At the PBEsol on HSE06 geometries level, a defect pair of an In atom occupying a Hf lattice site and a Ta atom occupying a Hf lattice site (In_{Hf}–Ta_{Hf}) in monoclinic hafnium oxide [#14] (charge +1, spin 1/2, about C1 symmetry, nucleus: Hf with 7 O at 2.03 to 2.20 Å, 2.14 Å from the atom with the most spin) shows a Voronoi spin population of the atom of -0.011 electrons. According to r2SCAN on HSE06 geometries, a Tc atom occupying a Si lattice site (Tc_{Si}) in 4H-silicon carbide [#186] (4H polytype, charge 0, spin 1/2, on the quasi-cubic site of Si, about C1 symmetry, nucleus: Tc with 4 C at 1.97 to 2.04 Å, part of the defect and with the most spin) has a Voronoi spin population of the atom of 0.797 electrons.